According to PBEsol, BaNiGe in Pnma has an average DOS within approximately ±0.4 eV of the Fermi level of 0.599 states/eV per atom.
At the BEEF-vdW level, a substitutional Ga impurity at the B site in tetragonal Fe2B in I4/mcm, #140 (12.5% Ga-doped) shows an average DOS within approximately ±0.4 eV of the Fermi level of 0.739 states/eV per atom, a spin polarization near E_F of -30.69 %, a total magnetization of the cell of 32.7 Bohr magnetons and a largest atomic spin magnetic moment of 2.150 Bohr magnetons.
At the SCAN+rVV10 level, cubic La3CSb in Pm-3m, #221 shows an average DOS within approximately ±0.4 eV of the Fermi level of 0.670 states/eV per atom.
According to r2SCAN+rVV10, a neutral Ni vacancy in cubic ScNi4Au in F-43m, #216 (24-site supercell) has an average DOS within approximately ±0.4 eV of the Fermi level of 0.869 states/eV per atom, a spin polarization near E_F of -42.43 %, a total magnetization of the cell of 4.991 Bohr magnetons and a largest atomic spin magnetic moment of 0.473 Bohr magnetons.
At the r2SCAN level, a substitutional In impurity at the Ge site (next to 1 Ge and 3 Si) in trigonal SnGeSi4 in P3m1, #156 (substituted fraction x = 1/6) shows an average DOS within approximately ±0.4 eV of the Fermi level of 0.085 states/eV per atom.
At the r2SCAN+rVV10+SOC level, a substitutional Ge impurity at the Ta site (13-fold site) in tetragonal Ta2Se in P4/nmm, #129 (substituted fraction x = 1/16) shows an average DOS within approximately ±0.4 eV of the Fermi level of 0.452 states/eV per atom.
At the OFR2 level, orthorhombic BaPtAuAs2 in Cmme, #67 shows an average DOS within approximately ±0.4 eV of the Fermi level of 0.309 states/eV per atom.
According to rev-vdW-DF2, a neutral Se vacancy in a sheet of Ta2MoS5Se (36-site supercell) has an average DOS within approximately ±0.4 eV of the Fermi level of 0.458 states/eV per atom.
According to HSE06, W3AgRh8 in P1 (close pair) has an average DOS within approximately ±0.4 eV of the Fermi level of 0.477 states/eV per atom.
At the r2SCAN level, a substitutional vanadium impurity at the Nb site in cubic NbNi5 in F-43m, #216 (substituted fraction x = 1/4) shows an average DOS within approximately ±0.4 eV of the Fermi level of 0.920 states/eV per atom.
At the LDA level, hexagonal TiRuSi in P-62m, #189 (remark: doubtful: the average over energy may be far from the value at the Fermi level itself, and can even change the other way) shows an average DOS within approximately ±0.4 eV of the Fermi level of 0.717 states/eV per atom.
According to HSEsol, tetragonal Sc4ZrAg3 in P4/mmm, #123 has an average DOS within approximately ±0.4 eV of the Fermi level of 0.764 states/eV per atom.